cubic ReTa [No. 221] by r2SCAN meta-GGA => isochoric thermal pressure coefficient γV at 300 K from r²SCAN 4.05 MPa/K